Calculated properties

At the r²SCAN level, Cu2PdGeO5 (Pmma) shows a computed band gap of 0.1 eV.
At the r²SCAN level, YInTiO5 (#62) shows a formation energy of -3.0 eV/atom.
At the HSE level, Ho2Cu2O5 (#33) (remark: 4f levels left out) shows a computed least direct gap of 3.65 eV.
According to r2SCAN+U, Fe4Hf3O12 (#160) has a formation energy of -2.6 eV/atom.
According to HSE, MgCd2ZnSi4As8 (#81) has a computed band gap of 1.8 eV.
According to r2SCAN+U, CuPdO2 (#69) has a density of 7.20 g/cm³ and an energy above competing phases of 21 meV/atom.
At the r²SCAN level, Mn2Pd (Fd-3m) shows a formation energy of 0.0 eV/atom.
At the r2SCAN+U level, CdInSnMoO6 (#146) shows a shear modulus of 71 GPa and a Young's modulus of 187 GPa.
According to r²SCAN, TaSiN3 (#9) has a computed band gap of 1.9 eV.
According to r²SCAN, Au2Hf2O5 (#14) has a volume of 13 Å³/atom.
At the r2SCAN+rVV10 level, the (10-13) face of GdBrCl (#186) (remark: may be polar) shows a surface energy of 0.6 J/m2.
At the r2SCAN+U level, FeSc2AlO6 (#187) shows a formation energy of -3.2 eV/atom.
At the r2SCAN+DMFT at 600 K with a fixed double counting level, Rb6Ti7Te14 (#148) (double counting: fixed, bands: r2scan, kelvin: 600) shows a magnetic ions' share of the states at the poorer edge of the gap by DMFT, taken as 0 if there is no gap or a wide band sets it of 0.00 %.
According to r²SCAN, Mn5Rh4Pt (R-3m) has a bulk modulus of 176 GPa.
According to r2SCAN+rVV10, ZrTaV2Se6 (P21/m) has a formation energy of -1.1 eV/atom.
At the r2SCAN+rVV10 level, Bi2WTe5 (#1) shows a computed band gap of 0.0 eV.
At the r2SCAN+rVV10 level, Pt2CrO7 (#186) shows a formation energy of -0.9 eV/atom.
According to r²SCAN, Ta3Nb6Mo (#11) has a volume of 18 Å³/atom.
At the r²SCAN level, Ti2V3H (#119) shows a bulk modulus of 123 GPa.
At the r²SCAN level, sodium bromate (#161) shows a net magnetic moment of 0.0 μB/atom.
At the r²SCAN level, the (11-20) face of Fe4GeO8 (#160) shows a surface energy of 1.1 J/m2.
According to r2SCAN+U+rVV10, Li2CrSi4O10 (P-1) has a density of 2.62 g/cm³ and an energy above competing phases of 61 meV/atom.
At the r2SCAN+U level, MnRuO4 (#14) shows a magnetisation of 0.00 T.
At the r²SCAN level, the (1 0 0) face of B1 strontium selenide shows a surface energy of 0.4 J/m2.
According to r²SCAN, CdSnBr6 (#148) has a volume of 30 Å³/atom.
At the r²SCAN level, Ni2C (#164) shows a formation energy of 0.0 eV/atom.
At the r²SCAN level, rock-salt ZrN (Fm-3m) shows a density of 7.25 g/cm³, a cohesive energy of 7.18 eV/atom and a states at Fermi level of 0.325 per eV per atom. Measurements on it find a density of 7.34 g/cm³ (rock-salt (B1), theoretical density from lattice constant) and a cohesive energy of 7.25 eV per atom (NaCl type).
According to r2SCAN+rVV10, LaYHfSe5 (#11) has a formation energy of -1.9 eV/atom.
At the r²SCAN level, PbHfO4 (P2/c) shows a density of 9.57 g/cm³ and a cohesive energy of 5.78 eV/atom.
According to r2SCAN+rVV10, ScBePS (#156) has a density of 2.88 g/cm³, an energy above competing phases of 105 meV/atom and a cohesive energy of 5.05 eV/atom.
At the r²SCAN level, Ti5W3In2 (#47) shows a density of 9.86 g/cm³, an energy above competing phases of 41 meV/atom, a cohesive energy of 5.36 eV/atom and a states at Fermi level of 0.69 per eV per atom.
According to r²SCAN, GaAl2BN4 (#4) has a density of 4.01 g/cm³ and a cohesive energy of 5.60 eV/atom.